{"formula": "GeC2Si3N8", "sg": "Pm", "xc": "SevenNet-l3i5 (machine-learned potential)", "remark": "doubtful: the cell and its end members may not have kept one structure", "energy of mixing from Ge3Si3N8 and C3Si3N8 in the Pm structure [meV/atom]": -29.09}